When an O atom (neighbours In at 2.09 Å (which has 4 O), In at 2.20 Å (6 O), In at 2.28 Å (5 O), In at 2.33 Å (6 O); 3.49 Å from the defect) at an O vacancy (charge +1; the missing O was bonded to 1 In, 1 Ga and 1 Zn; nearest metals Ga at 1.7 Å, In at 2.2 Å, Zn at 3.0 Å, Zn at 3.4 Å and Zn at 3.8 Å) in amorphous InGaZnO4 of low density (5.24 g/cm³) is calculated with r2SCAN meta-GGA (remark: not checked against measurements; a learned potential made the glass; this form is never the stable one in HSE06), the isotropic component of the ¹⁷O hyperfine tensor is -22.0 MHz, the principal ¹⁷O HFCC (smallest in magnitude) is -10.9 MHz, the intermediate-magnitude ¹⁷O A-tensor principal component is -11.0 MHz and the largest-magnitude principal value of the ¹⁷O hyperfine tensor is -44.0 MHz.